DFT results

gaseous [(LiH)2]⁻, doublet, rearranged, anion of: lithium hydride dimer | ωB97X-D3(BJ) (remark: the ion is at best metastable) | minimum H atomic spin population (Hirshfeld): 0.00 | maximum Hirshfeld spin population on a single H atom: 0.02
disordered RuO2 layer on Ru(0001), with 3.8 OH per nm² (a model of ruthenium's native oxide), MoF6 adsorbed, 1.57 nm² cell | r²SCAN+rVV10 (remark: a structure isn't fully relaxed; one patch of a glass that a learned potential made; the reference surface relaxed to a lower form) | shortest distance from the molecule's Mo to the surface's O: 1.87 Å | shortest distance from the molecule's F to the surface's Ru: 2.15 Å | shortest distance from the molecule's F to the surface's H: 1.93 Å | maximum Mo-F bond elongation upon adsorption: 15 % | net QTAIM (Bader) charge of the adsorbed species: -0.49 e
amorphous Si3N4 with 4.3 NH2 and 4.3 NH per nm², reaction SiMe3(NHSiMe3) → hmds* + H* (by N-H scission, opening one of the surface's Si-N bonds; SiMe3(NHSiMe3) = hexamethyldisilazane), 1.16 nm² cell | r²SCAN+rVV10 (remark: not checked against measurements; its edge-sharing tetrahedra may be unusually reactive; one patch of a glass that a learned potential made; the slab has a lower form) | reaction energy with the products still adsorbed and the surface annealed, referenced to the separated reactants: -0.07 eV
gaseous Mo(CO)(N2), name: carbonyl(dinitrogen)molybdenum | ωB97M-V//ωB97X-D3(BJ) (remark: a ground state's spin is unsure; spin-contaminated) | proportion of N 2p character in the extra electron's orbital in the optimised anion structure: 53 % | proportion of Mo 4d character in the extra electron's orbital in the optimised anion structure: 41 % | RMS radius of the excess-electron orbital in the relaxed anion: 1.9 Å
H/Ge(110) at a coverage of one H on every top-layer Ge atom, etch step (*Ge)(*GeH)2GeH + HF(g) → (*GeH)2GeHF + *GeH (HF breaking the Ge-Ge back bond), periodic slab with a lateral area of 1.36 nm² | HSE06-D3(BJ)//r²SCAN+rVV10 with a ωB97M-V cluster correction (remark: r2SCAN+rVV10 missed its lab check on barriers) | activation energy Ea with respect to the adsorbed reactant state: 1.93 eV | E(TS) − E(separated reactants): 1.83 eV | reverse barrier: 1.59 eV
amorphous multicomponent oxide with In, Ga and Zn cations in a mole ratio of 3:1:1, 42 In atoms, pristine, quenched model 3 | r2SCAN meta-GGA (remark: such values missed their lab check, which had only other elements; a learned potential made the glass) | mean absolute C_Q(¹¹⁵In) (all sites): 195 MHz | mean absolute value of C_Q (e²qQ/h) for ¹¹⁵In in the 18 InO5 polyhedra: 213 MHz | mean absolute value of C_Q (e²qQ/h) for ¹¹⁵In in the 23 InO6 polyhedra: 180 MHz
gaseous ZnCl2(thf)⁺, doublet, cation of: dichloro(tetrahydrofuran)zinc | ωB97X-D3(BJ) | zinc–chlorine distance (centre to ligand): 2.201 Å | R_Zn–O: 1.879 Å | chlorine–zinc–chlorine angle: 76 ° | Cl-Zn-O bond angle: 142 °
copper in Fm-3m, randomly distributed O interstitials, c = 2.9/100 per lattice site | DFT (PBEsol) | density ρ: 9.11 g/cm^3 | ΔV/V0 vs. the defect-free crystal with equal site count (uncertainty ≥ 0.5 percentage points): 3.1 %
wurtzite gallium mononitride in P63mc, Sc–vacancy defect pair (Sc_Ga–v_N), μ_tot(q = +1) = 0 μB, μ_tot(q = 0) = 1 μB | DD-r²SCAN + one-dimensional multiphonon theory with HSE06 coupling (remark: from an extrapolated curve; other routes probably dominate; such values missed their lab check badly, and real capture can be far faster) | σn (direct multiphonon, 300 K, q = +1): 2.3e-16 cm²
interstitial C at the asymmetric 53° grain boundary (12 -10 -2 3)/(-4 -6 10 13) in hcp Ru, position 77 in the MLIP stability order of 123 sites (most stable = 1), coverage of 0.77 solute atoms per nm² | DFT (PBEsol) (remark: not checked against measurements) | impurity segregation energy from the most stable site in the ruthenium bulk (negative if the impurity is bound): -0.13 eV
H-covered Si(001)-2×1, reaction SnCl2(g) + H* → SnHCl2* (insertion in a surface bond) at a surface Si atom, 2.36 nm² cell | transition-state theory on HSE06-D3(BJ)//r²SCAN+rVV10 (remark: not checked against measurements) | log10 of the barrier-crossing rate in s⁻¹ per vacant site from the gas phase at 400 °C and 1 Torr: -4.2 | log10 of the barrier-crossing rate in s⁻¹ per vacant site from the gas phase at 600 °C and 1 Torr: -2.8 | log10 of the barrier-crossing rate in s⁻¹ per vacant site from the gas phase at 800 °C and 1 Torr: -1.9 | log10 of the barrier-crossing rate in s⁻¹ per vacant site from the gas phase at 1000 °C and 1 Torr: -1.2 | log10 k for the surface reaction of the adsorbed reactant (k in s⁻¹, 400 °C): 1.8 | log10 k for the surface reaction of the adsorbed reactant (k in s⁻¹, 600 °C): 4.3
the aqueous cleavage of the In-O bond of In(OH)2(H2O)-OIn(OH)2(H2O) (a cluster model of In2O3) by H2SO4, 3 further explicit waters, etchant at 1 mol/L, its parts already together, a path on which the metal first binds the new group | LC-ωPBE-D3(BJ)/SMD//B3LYP-D4 (remark: this method missed its lab check; the change with temperature is unreliable; the metal has fewer neighbors than in many solids, so may react far more easily than its film; the metal may hold too few waters; ωB97M-V's barriers on metals are below measured ones; forms with a further bridge, which can be much lower, were left out) | log10(k_Eyring/s⁻¹) per bond at 80 °C with 1 mol/L pre-associated etchant: 4.5 | log10(k_Eyring/s⁻¹) per bond at 160 °C with 1 mol/L pre-associated etchant: 5.9
amorphous multicomponent oxide with In, Ga and Zn cations in a mole ratio of 2:1:1, Ga atom (with a share of the trapped electrons; neighbours O at 1.83, 1.87 and 1.91 Å; nearest metal Ga at 2.64 Å; 1.58 Å from the defect) at an O vacancy (charge 0; the missing O was bonded to 1 In and 2 Ga; nearest metals Ga at 1.6 Å, Ga at 1.6 Å, In at 2.1 Å, Zn at 3.2 Å and In at 3.2 Å) | r2SCAN meta-GGA (remark: not checked against measurements; a learned potential made the glass; with the core hole its sign may differ) | initial-state contribution to the Ga 1s binding energy shift from the average over Ga atoms in the defect-free film: 0.32 eV | initial-state Ga 1s core-level binding energy shift relative to the same atom in the defect-free structure: 0.25 eV
aqueous conversion of [Zr(CHO2)(OH)3(H2O)2] (distorted octahedral, singlet, ligand bound by 1 carboxyl O) to [Zr(CHO2)(OH)3(H2O)3] (pentagonal bipyramidal, singlet, ligand bound by 1 carboxyl O), balanced by liquid water; ligand, in any protonation state: formate | LC-ωPBE-D3(BJ)/SMD//B3LYP-D4 with no outer waters (remark: not checked against measurements) | change in standard Gibbs free energy at 25 °C: 38.4 kJ/mol
pristine MgO(100), N atom (in C2H6N; bonded to 2 C, and to Mg of the surface) of the adsorbed product of the step SiMe3(NMe2) → SiMe3* + NMe2*, adsorbed at a surface density of 0.71 × 10¹⁴ per cm² | r²SCAN ΔSCF on r²SCAN+rVV10 geometries (remark: not checked against measurements; the product may have lower forms) | N 1s binding energy shift vs. N bound to 2 C and Si in gas-phase DMATMS: -3.28 eV | N 1s core-level shift in the initial-state approximation, referenced to N bonded to 2 C and Si in gaseous Me3SiNMe2: -2.14 eV | final-state contribution to the N 1s core-level shift relative to N bonded to 2 C and Si in gas-phase SiMe3(NMe2): -1.14 eV
monoclinic gallium sesquioxide, Ga-site Sb, energetically preferred configuration in each charge state | HSE06 hybrid DFT (remark: not checked against measurements) | relaxation volume at charge +2, Fermi level at the top of the valence band: 5.5 Å3 | charge-state +2 relaxation volume, Fermi level pinned to the conduction band edge: 20.3 Å3 | dE_f/dε_∥ ((001) biaxial strain, tension positive, charge state +2, EF = E_VBM): -78 meV/% | strain coefficient of the formation energy for uniaxial stress along [100], tension positive, charge state q = +2, EF = VBM: 2 meV/%
5-layer WS2 with AbA BcB AbA BcB AbA stacking, site letters run upward through the stack, cations lowercase and anions uppercase | DFT-LDA (remark: not checked against measurements) | absolute VBM position (referenced to the vacuum above): -5.231 eV | CBM energy referenced to the top-surface vacuum level: -4.267 eV
clean molybdenum (110) surface, Mo(CO)6 adsorbed on a full inhibitor layer of 1,2,4-triazole (bound by triazole → C2H3N3*; 2.6 per nm²), lateral cell area: 1.54 nm² | transition-state theory on optB88-vdW//r²SCAN+rVV10 (remark: not checked against measurements; with estimated vibrations) | Arrhenius E_des for intact molecular desorption at 250 °C: 0.57 eV | common logarithm of k_des in s⁻¹ for the molecularly adsorbed species leaving intact at 150 °C: 9.6 | common logarithm of k_des in s⁻¹ for the molecularly adsorbed species leaving intact at 250 °C: 10.9 | common logarithm of k_des in s⁻¹ for the molecularly adsorbed species leaving intact at 350 °C: 11.8
SrHgSn in P63mc, r2SCAN structure | LAK (remark: its Fermi surface is small, so slight doping could change this greatly) | average carrier speed at the Fermi level: 6.45 ×10⁵ m/s
Zr(NMe2)4 adsorbed on bare monoclinic ZrO2(-111), coverage 0.75 per nm², intact | r²SCAN+rVV10 (remark: at best metastable, as a reacted form is lower in r2SCAN+rVV10) | adsorbate charge state from Bader charge analysis (net charge, electron gain negative): 0.10 e | vacuum level shift ΔE_vac due to adsorption: -0.55 eV
the aqueous equilibrium [Al(H2O)6]³⁺ + C3H6NO2⁻ ⇌ [Al(C3H7NO2)(OH)(H2O)4]²⁺ + H2O, ligand, in any protonation state: β-alaninate | DLPNO-CCSD(T)/CBS//B3LYP-D4 plus ωB97M-V/SMD solvation with no outer waters (remark: the same calculation in ωB97M-V/SMD missed its lab check; the method's mean absolute error on like measurements is 9.5 log units) | log10 of the complex formation constant at 25 °C: 21.6
fluorinated m-HfO2(-111) with 18.3 F/nm², reaction Hf(acac)* + F* + Sn(acac)2(g) → Hf(acac)2* + SnF(acac)(g) at a top Hf atom (originally bonded to already come out onto the surface, 6.3 Å from its site, and has 6 F), restructured surface, 1.31 nm² supercell | HSE06-D3(BJ)//r²SCAN+rVV10 (remark: not checked against measurements; the surface has many rebuilt forms, and lower ones may exist; the surface is metastable, as it has a lower form) | ΔE_rxn for the ligand-uptake step: -1.05 eV
reactant complex of the gas-phase ligand exchange Pt(acac)2 + AlH(CH3)2 → PtH(acac) + Al(acac)(CH3)2, singlet; acac: acetylacetonate | r²SCAN-D4//ωB97X-D3(BJ) (remark: not checked against measurements) | enthalpy relative to the separated reactants at 298 K: -69.2 kJ/mol
doubly H-occupied O vacancy in amorphous indium zinc oxide (In/Zn = 1/1), averaged over sites | HSE06 (relaxed in HSE06) + transition-state theory with r²SCAN prefactors (remark: a learned potential made the glass; not checked against measurements; a larger cell would probably lower r2SCAN's barrier at most sites) | log10 of the per-second rate, lowest barrier, for 2 M–H → M–H + hydroxyl at charge 0 and 100 °C: -0.3 | log10 of the per-second rate, lowest barrier, for 2 M–H → M–H + hydroxyl at charge 0 and 250 °C: 3.4 | log10 of the per-second rate, lowest barrier, for 2 M–H → M–H + hydroxyl at charge 0 and 400 °C: 5.6
the reaction Al(C2H5)(acac)* → Al(C2H5)* + acac* on Al/Co-terminated CoAl(110), acac: acetylacetonate | harmonic transition-state theory on r²SCAN+rVV10//rev-vdW-DF2 (remark: the same calculation in rev-vdW-DF2 missed its lab check on barriers; the program warned about an electronic state; the saddle has no imaginary mode on a rigid slab; DFT didn't follow the whole path; the slab's lower magnetic state isn't used) | log10 of the forward rate coefficient in s⁻¹ at 200 °C: 4.6 | log10 of the forward rate coefficient in s⁻¹ at 300 °C: 6.2 | log10 of the forward rate coefficient in s⁻¹ at 400 °C: 7.3
β-Ga2O3 (C2/m) with substitutional Si_Ga at a concentration of 3.2×10²¹ cm⁻³ (8.33% of Ga sites), periodic neutral impurity centers, 4 O in the first coordination shell, pristine r2SCAN lattice vectors, non-SOC calculation | TASK on r²SCAN geometries (remark: the same calculation in HSE06 missed its lab check) | calculated bandgap shift upon doping, measured between the host-like band edges: -0.082 eV
α-cristobalite SiO2(101) slab with single (Q3) silanols at a coverage of 4.9 nm⁻², adsorbed product of the step O-Hf(C5H5)(NMe2)2* + MeOH → O-Hf(C5H5)(NMe2)(OMe)* + HNMe2 (earlier: HfCp(NMe2)3 binds at O-H and loses NMe2 as HNMe2), adsorbed at a surface density of 0.61 × 10¹⁴ per cm² | r²SCAN on r²SCAN+rVV10 geometries (remark: the product may have lower forms) | vacuum level (VL) shift due to the adsorbate, referenced to the adsorbate-free surface: -0.58 eV
formation of the CF3⁺/O2⁻ ion pair in electron collisions with free CF3OO molecules, parent molecule: trifluoromethylperoxyl radical | r²SCAN-D4//ωB97X-D3(BJ) (remark: not checked against measurements) | 0 K thermochemical threshold energy: 10.32 eV
transition state of the gas-phase oxidative addition Ir(C2H4)Cp + NH3 → IrH(C2H4)(NH2)Cp, via the spin-singlet route | ωB97X-D3(BJ) | modulus of the imaginary frequency ω‡: 1223 1/cm | net Hirshfeld charge on the first reactant moiety: 0.05 e
Ir (fcc) sigma-9 (114)[1-10] symmetric tilt boundary containing Th, area per solute atom of 1.25 nm² | DFT (PBEsol) (remark: the same calculation in r2SCAN missed its lab check) | E_seg,min (from a bulk Ir substitutional site, negative if bound): -3.56 eV
two-atom system of uncharged O and Hf in free space, lowest state identified, atoms colliding head-on, vs. initial relative kinetic energy | scalar-relativistic Hartree-Fock (remark: not checked against measurements) | classical turning point at 300 eV: 0.674 Å | classical turning point at 1000 eV: 0.4735 Å | classical turning point at 3000 eV: 0.322 Å
α-tin(II) oxide, Sn-site Re | r²SCAN+rVV10 (remark: this charge state isn't settled) | shortest Re–O bond length, q = +1: 1.93 Å | displacement of Re from the lattice site in charge state +1: 0.45 Å